Calculated properties

HfTa5C6 in P-3m1, Zr substituting for Hf, 1 in 4 by PBEsol => density of states within about 0.4 eV of the Fermi level 0.298 states/eV per atom